the GaSb/In0.5Ga0.5As0.375Sb0.625 heterojunction grown on GaSb(001) was studied in HSE06+SOC, where its electron barrier from the first layer into the second equals -0.437 eV, its hole barrier from the first layer into the second equals 0.131 eV, its calculated first layer's gap equals 0.589 eV and its calculated second layer's gap equals 0.284 eV.
Zn0.0625Cd0.9375Se/Hg0.25Cd0.25Mg0.5Se on Zn0.125Cd0.875Se(001) was studied in HSE06+SOC, where its electron barrier from the first layer into the second equals 0.175 eV, its hole barrier from the first layer into the second equals 0.206 eV, its calculated first layer's gap equals 1.41 eV and its calculated second layer's gap equals 1.79 eV.
TiSi2 (010) [Cmcm] on an orthorhombic SrCaSn (100) substrate was studied in r2SCAN+rVV10, where its shortest distance across equals 2.71 Å and its interface dipole equals 2.04 eV.
Fm-3m InTe(111) on R-3m Bi(0001) was studied in r2SCAN+rVV10, where its work of separation equals 0.717 J/m², its shortest distance across equals 3.32 Å and its contact potential equals 0.00135 eV.
trigonal Te (10-10) grown on monoclinic SrSiO3 (10-1) was studied in r2SCAN+rVV10 with HSE06 band edges, where its valence offset (film less substrate) equals 3.68 eV and its conduction offset (film less substrate) equals -2.36 eV.
face-centered cubic Pd (100) on a tetragonal BaSrTi2O6 (110) [perovskite (100)] substrate was studied in r2SCAN+rVV10, where its shortest distance across equals 2.14 Å and its interface dipole equals 0.592 eV.
Within r2SCAN+rVV10, hexagonal WSe2 (0001) on a tetragonal PrOCl (001) substrate is found to have a work of separation of 0.247 J/m², a shortest distance across of 3.56 Å and an interface dipole of -0.000788 eV.
Mg2CdO3 (space group P-3m1, trigonal) was studied in r2SCAN, where its strain at the best match to 4H-SiC(0001) that keeps its symmetry equals 0.1 %, its smallest cell that fits 4H-SiC(0001) within 2% equals 8 Å², its strain at the best simple match to 4H-SiC(0001) that keeps its symmetry equals 0.1 % and its strain at the best simple match to 4H-SiC(0001) equals 0.1 %.
Within r2SCAN+rVV10 with HSE06 band edges, tetragonal WSi2 (001) on a cubic NaF (100) substrate (remark: this method failed a lab check: a barrier's change between two metals on one substrate) is found to have an electron barrier of 3.60 eV and a hole barrier of 5.23 eV.
Rh (001) bonded to brookite-structured TiO2 (001) was studied in r2SCAN+rVV10, where its spacing equals 1.81 Å.
rhombohedral CaMgC2O6 (10-14) on a cubic InSb (111)A substrate was studied in r2SCAN+rVV10, where its work of separation equals 0.524 J/m², its shortest distance across equals 2.38 Å and its interface dipole equals -0.525 eV.
the HgxMg1−xS (x = 0.125)/GaAs0.1875P0.4375Sb0.375 heterojunction grown on GaAs(110) was studied in HSE06+SOC (remark: this method failed a lab check: barrier for electrons), where its electron barrier from the first layer into the second equals 0.202 eV.
3C-Ag (110) on an orthorhombic LiB3O5 (100) substrate was studied in r2SCAN+rVV10 (remark: this method failed a lab check: work of separation), where its work of separation equals 0.504 J/m².
Within r2SCAN+rVV10, P21/m Ta2Se3(10-1) on Fm-3m Cu(100), fit 3 is found to have a work of separation of 1.21 J/m², a shortest distance across of 2.40 Å and a contact potential of -0.0102 eV.
the LaGaxSc1−xO3 (x = 0.75)/K0.5Ag0.5Nb0.75Sb0.25O3 heterojunction grown on K0.5Ag0.5TaO3(001) was studied in a dielectric-dependent hybrid+SOC, where its hole barrier from the first layer into the second equals -0.151 eV, its calculated first layer's gap equals 6.40 eV and its calculated second layer's gap equals 2.97 eV.
full-Heusler Co2FeSi (110) on a full-Heusler Co2FeAl (110) substrate was studied in r2SCAN+rVV10, where its work of separation equals 5.64 J/m², its shortest distance across equals 2.36 Å and its contact potential equals 0.0565 eV.